CaZnO2 (P3_121, #152); r2SCAN; E_f: -2.33 eV atom⁻¹
TmAu3Al7 (R-3c, #167); r2SCAN (remark: 4f levels left out); calculated electronic band gap E_g with SOC included: 0.00 eV
Ni3Pt (P63/mmc); r2SCAN; electronic density of states at the Fermi level N(E_F): 0.91 per eV per atom
Ba3LaInW2O12 (R3m, #160); r2SCAN; mean atomic volume: 13.8 A^3/atom